DFT results

| Crystal | Theory | Remark | n-type SBH [eV] | p-type SBH [eV] |
|---|---|---|---|---|
| LaSn3 contact on Ga2AsSb(110) | r2SCAN with HSE06 band edges | this method failed its lab check | 0.30 | 0.12 |